DFT results

With HSE06, we obtain for rhombohedral scandium lead titanium oxide Sc2PbTiO6 (R3) (under biaxial strain of +3.6% in the (0001) plane) a calculated smallest valence-to-conduction band gap at the same k-point of 3.867 eV.
With PBEsol, we obtain for hexagonal Ta4Rh3 intermetallic (P6/mmm) (remark: without LO-TO splitting) a highest Γ-point phonon frequency of 318 cm^-1.
With PET-OMAD-S (machine-learned potential), we obtain for rhombohedral thallium gallium aluminum arsenide Tl2Ga2AlAs5 (R3m) a C44 of 22.96 GPa, an isotropic Poisson ratio (VRH) of 0.299, a vL (polycrystal) of 3.814 km/s, a transverse wave speed cT in a polycrystalline solid of 2.042 km/s and a θD from elastic constants of 230.2 K.
Calculations on tetragonal Bi3S3Se2 (I4/mmm) with rVV10 yield a density of states within about 0.4 eV of the Fermi energy of 0.498 states/eV per atom.
With HSE12s, we obtain for Ti4Ta4CrMo (P-1) a calculated electronic band gap of 0.0 eV.
Calculations on tetragonal NiCo2Cd3 intermetallic (P4/mmm) (in the unit cell of NiCo2Al3) with HSE06 (remark: doubtful) yield a minimum optical phonon frequency ω_min at the Γ point (imaginary modes negative) of 124.7 cm^-1.
With optB86b-vdW, we obtain for tetragonal calcium copper gallium germanide CaCu2GaGe (I4mm) a volume per atom of 18 Å³/atom.
Calculations on monoclinic Li2ZnBr3Cl (Cm) with PET-OMAD-S+D3(BJ) (machine-learned potential) yield a heat of formation of -1.5 eV atom⁻¹.
Calculations on cubic iron germanide Fe3Ge (Pm-3m) (+1.6% biaxial (001) strain at constant perpendicular cell length) with SevenNet-l3i5 (machine-learned potential) (remark: without LO-TO splitting) yield a highest Γ-point phonon frequency of 200 cm^-1.
With PBEsol, we obtain for Ba2SrCa (Imm2) a calculated electronic band gap of 0.0 eV.
Calculations on rhombohedral iridium cobalt silicide IrCo3Si4 (R3) with r2SCAN yield a bulk elastic modulus of 250 GPa.
Calculations on tetragonal Sc2TiZn intermetallic (P4/mmm) with HSE06 (remark: doubtful: it includes the strain energy of another functional's geometry) yield a heat of formation of -0.1 eV atom⁻¹.
With HSE06, we obtain for elpasolite Cs2KCuF6 (under biaxial strain of -0.8% in the (111) plane) a minimum optical phonon frequency ω_min at the Γ point (imaginary modes negative) of 63.64 cm^-1.
Calculations on triclinic palladium platinum tin sulfide PdPtSn2S8 (P-1) with optB88-vdW yield a calculated electronic band gap of 0.6 eV.
Calculations on rhombohedral osmium thallium chloride OsTlCl6 (R-3m) with r2SCAN yield a volume per atom of 27 Å³/atom.
Calculations on rhombohedral Zn5S2SeTe2 (R3m) (+1% uniaxial deformation along [1-100]) with r2SCAN yield a minimum optical phonon frequency ω_min at the Γ point (imaginary modes negative) of 34.72 cm^-1.
With PBEsol+U, we obtain for rhombohedral Cu3NbSeTe3 (R3m) a mean electronic dielectric constant ε∞ of 8.706 and a directionally averaged long-wavelength refractive index of 2.951.
With PBEsol, we obtain for triclinic silver manganese indium telluride AgMnInTe3 (P1) (under biaxial strain of +1.5% in the (100) plane) a total magnetic moment per atom of 0.0 Bohr magnetons per atom.
Calculations on tetragonal hafnium gallium silicide Hf4GaSi (I422) with r2SCAN yield a c-axis resistivity–mean free path product of 8.964 10⁻¹⁶ Ω m².
With OFR2, we obtain for tetragonal V3Rh2Pt intermetallic (P4/mmm) a density of states within about 0.2 eV of the Fermi energy of 1.016 states/eV per atom.
Calculations on hexagonal HfSiC2 (P6_3mc) with PBEsol yield a heat of formation of -0.1 eV atom⁻¹.
Calculations on cubic ZrNbAl4 intermetallic (F-43m) with MACE-MPA-0 (machine-learned potential) yield a bulk elastic modulus of 152 GPa.
With r²SCAN+rVV10, we obtain for monoclinic VSn2Se4Te2 (C2/m) (in the unit cell of VPt2Se4Te2) an average nearest-neighbor distance ⟨dNN⟩ of 2.580 angstrom and a Sn-site bond length averaged over the 6 nearest neighbours of 2.735 angstrom.
With PBEsol+D3(BJ), we obtain for monoclinic Au2ZnSiS2Te2 (C2) a volume per atom of 25 Å³/atom.
Calculations on monoclinic PtAu2 intermetallic (C2/m) (-2.4% uniaxial deformation along [100]) with EAM (force field) yield a volume per atom of 17 Å³/atom.
With SevenNet-l3i5 (machine-learned potential), we obtain for Ba2SrPbPt2O6 (Cm) (-1.6% biaxial strain in the (010) plane) a minimum optical phonon frequency ω_min at the Γ point (imaginary modes negative) of -29.20 cm^-1.
Calculations on tetragonal TiAu3In2 intermetallic (P4/mmm) with optB86b-vdW yield a total magnetic moment per atom of 0.1 Bohr magnetons per atom.
With PBEsol, we obtain for orthorhombic BeMgCd2Te2Se2 (Cmm2) a vL (polycrystal) of 3.796 km/s, a transverse wave speed cT in a polycrystalline solid of 1.901 km/s and a θD from elastic constants of 210.7 K.
With AM05, we obtain for BaPb2F6 (Immm) (at 5 GPa) a calculated smallest valence-to-conduction band gap at the same k-point of 4.900 eV.
With r2SCAN, we obtain for cubic TiIr7 intermetallic (Fm-3m) (under biaxial strain of -2% in the (001) plane) a minimum optical phonon frequency ω_min at the Γ point (imaginary modes negative) of 101.1 cm^-1.
With r2SCAN, we obtain for Ru3Rh2Ag (P3m1) a density of states within about 0.2 eV of the Fermi energy of 1.054 states/eV per atom, a direction-averaged ωp of 6.919 eV, an intraband plasma frequency ωp (E ∥ ab) of 7.755 eV, a c-axis Drude plasma frequency of 4.833 eV, an orientation-averaged ρλ product of 5.640 10⁻¹⁶ Ω m² and a ρλ figure of merit for basal-plane transport of 4.388 10⁻¹⁶ Ω m².
Calculations on orthorhombic Cd4S2SeTe (Amm2) with r²SCAN+SOC yield a volume per atom of 29 Å³/atom.